First-principles data

V$_2$Ir$_3$Zn in P4/mmm, No. 123 (pressure: 4.5 GPa) was studied in PBEsol+DMFT, where its largest lasting moment of a d shell in the paramagnet equals 0.331 μB, its largest instantaneous moment of a d shell equals 1.833 μB and its mass enhancement of the quasiparticles equals 1.253.